According to SevenNet-l3i5 (machine-learned potential), Sr2CoO2Cl2 (space group I4/mmm) (remark: without LO-TO splitting) has a highest zone-center phonon frequency of 398 cm-1.
According to r2SCAN meta-GGA, FeGa2Si (space group P63/mmc) (-3.6% biaxial strain in the (0001) plane, other dimensions held) has a mean distance to the nearest neighbour of 2.374 Å, a shortest distance from Fe to its first shell of neighbours of 2.212 Å and a longest distance from Fe to its first shell of neighbours of 2.589 Å.
According to DFT (PBEsol), Y3Pd2Zn (space group P4/mmm) (remark: without LO-TO splitting) has a highest zone-center phonon frequency of 176 cm-1.
According to WC, MnAg2AuS4 (space group I-42m) (remark: doubtful: it includes the strain energy of another functional's geometry) has an energy of mixing from MnAg3S4 and MnAu3S4 in the I-42m structure of -10.97 meV/atom.
According to AM05, La2CrMoO8 (space group C2) (+1% uniaxial strain along [001]) has a largest spin moment on one atom of 1.623 μB.
At the evGW0@r2SCAN level, Cs2YSbTe4 (space group P2/m) shows a calculated band gap of 1.95 eV.
According to N12, GaAlP2 (space group R3m) (+1.5% biaxial strain in the (0001) plane) has a volume of 20.2 Å³/atom.
According to r2SCAN meta-GGA, ReFePd (space group P3m1) (remark: not the ground state; doubtful) has an elastic Debye temperature of 406.8 K.